Computed values

| compound | symmetry | method | E_f [eV per atom] |
|---|---|---|---|
| Cs2NbSeBr5 | I4mm | r2SCAN+rVV10 | -1.51 |